At the RPBE//rev-vdW-DF2 level, CH2CHCH2/Ir(111) (1.03 nm² surface supercell) (remark: lies above a mixture of thinner and denser layers in rev-vdW-DF2) shows a mean formation energy per adsorbate (5.8 per nm², against CH4(g) and H2(g)) of 4.22 eV.
According to optB88-vdW//rev-vdW-DF2, atomic Ir overlayer on the Al-Ir co-terminated (110) face of IrAl (1.02 nm² surface supercell) (remark: not checked against measurements; lies above a mixture of thinner and denser layers in rev-vdW-DF2) has a mean formation energy per adsorbate (3.9 per nm², against Ir(s)) of 1.12 eV, a mean formation energy per adsorbate (5.9 per nm², against Ir(s)) of 1.06 eV, a mean formation energy per adsorbate (7.8 per nm², against Ir(s)) of 0.79 eV, a mean formation energy per adsorbate (9.8 per nm², against Ir(s)) of 0.69 eV, a mean formation energy per adsorbate (11.7 per nm², against Ir(s)) of 0.55 eV and a mean formation energy per adsorbate (13.7 per nm², against Ir(s)) of 0.44 eV.
According to RPBE//rev-vdW-DF2, an adlayer of MeCp on Hf/N-terminated HfN(100) (1.03 nm² cell) (remark: not checked against measurements) has a mean formation energy per adsorbate (1.0 per nm², against CH4(g) and H2(g)) of 6.42 eV and a mean formation energy per adsorbate (1.9 per nm², against CH4(g) and H2(g)) of 6.42 eV.
According to optB88-vdW//rev-vdW-DF2, the OH adlayer on the Si-terminated ZrSi2(021) surface (c < a < b) (0.92 nm² surface supercell) (remark: not checked against measurements; the surface itself rearranges; at best metastable in rev-vdW-DF2) has a mean formation energy per adsorbate (13.1 per nm², against H2O(g) and H2(g)) of -1.28 eV.
According to r2SCAN+rVV10//rev-vdW-DF2, an atomic Br adlayer on Si-terminated TiSi(210) (b < c < a) (0.97 nm² surface supercell) (remark: not checked against measurements) has a mean formation energy per adsorbate (9.2 per nm², against Br2(g)) of -1.59 eV and a mean formation energy per adsorbate (10.3 per nm², against Br2(g)) of -1.37 eV.
At the rev-vdW-DF2 level, an adlayer of atomic O on Si-terminated hexagonal MoSi2(10-11) (1.07 nm² cell) (remark: not checked against measurements; the surface itself rearranges) shows a mean formation energy per adsorbate (11.2 per nm², against O2(g)) of -3.68 eV, a mean formation energy per adsorbate (13.1 per nm², against O2(g)) of -3.67 eV, a mean formation energy per adsorbate (15.0 per nm², against O2(g)) of -3.62 eV and a mean formation energy per adsorbate (21.6 per nm², against O2(g)) of -3.55 eV.
According to rev-vdW-DF2, CH adlayer on Si-terminated RhSi(011), MnP structure type, axes chosen so that b < a < c (1.58 nm² surface supercell) (remark: not checked against measurements) has a mean formation energy per adsorbate (0.6 per nm², against CH4(g) and H2(g)) of 1.97 eV.
At the RPBE//rev-vdW-DF2 level, C2H5/Pt(111) (1.29 nm² surface supercell) shows a mean formation energy per adsorbate (0.8 per nm², against CH4(g) and H2(g)) of 1.46 eV, a mean formation energy per adsorbate (3.1 per nm², against CH4(g) and H2(g)) of 1.53 eV, a mean formation energy per adsorbate (3.9 per nm², against CH4(g) and H2(g)) of 1.59 eV, a mean formation energy per adsorbate (4.7 per nm², against CH4(g) and H2(g)) of 1.64 eV, a mean formation energy per adsorbate (5.4 per nm², against CH4(g) and H2(g)) of 1.72 eV and a mean formation energy per adsorbate (6.2 per nm², against CH4(g) and H2(g)) of 1.94 eV.